Simulation summary

| crystal | space group | functional | result |
|---|---|---|---|
| Ca4PdIn3 | P4/mmm | r2SCAN | nearest neighbours (Ca–Pd) 3.09 Å; nearest neighbours (Ca–In) 3.30 Å |
| KSc5Se8 | C2/m | r²SCAN+rVV10 shifted to the HSE06 gap | refractive index at 589 nm (at 13° from c) 2.91; refractive index at 589 nm (at 28° from a) 3.01; refractive index at 589 nm (along b) 3.12 |
| Y2Fe2Ge2C | C2/m, monoclinic | r2SCAN | elastic constant (C11) 197 GPa; elastic constant (C12) 38.7 GPa; elastic constant (C13) 58.3 GPa; elastic constant (C22) 200 GPa; elastic constant (C23) 105 GPa; elastic constant (C33) 143 GPa |
| Mg5InGa2 | Imm2, orthorhombic | r2SCAN | absorption of a small sphere in water (400 to 700 nm) 6.9 μm²/μm³; absorption of a small sphere in water (700 to 1350 nm) 1.9 μm²/μm³ |
| Mg2InNpO6 | R3, rhombohedral | r2SCAN | magnetisation 0.19 T |
| NiF3 | P2/m, monoclinic | r²SCAN+U+rVV10 | electron mass (along a) 2.6 m_e; electron mass (along b) 9.2 m_e |
| TiWMnFe | F-43m, cubic | r2SCAN | sizes of spin moments (with spin-orbit coupling, Mn) 0.24 μB; sizes of spin moments (with spin-orbit coupling, Fe) 1.59 μB |
| Ba2Mg6Si3 | P-62m, hexagonal | r2SCAN | colour CIELAB (L*) 77; colour CIELAB (a*) -7; colour CIELAB (b*) 2; colour CIELAB (C*) 8 |
| C8H9F2N3O4 | P21 | r²SCAN+rVV10 | electron effective mass 34.00 electron masses |
| Ag3Zn2Al3 | P-1 | r2SCAN | reflectance (450 nm) 73 %; reflectance (550 nm) 81 %; reflectance (633 nm) 82 %; reflectance (650 nm) 82 % |
| Sr2Al2SiO7 | P21 | r2SCAN | elastic constant (C44) 72.8 GPa; elastic constant (C55) 47.7 GPa; elastic constant (C66) 46.7 GPa; elastic constant (C15) -0.5 GPa; elastic constant (C25) -1.6 GPa; elastic constant (C35) 1.5 GPa |
| Ta3NbW | C2/m | r2SCAN | resistivity times mean free path along worst axis 6.84 ×10⁻¹⁶ Ω m² |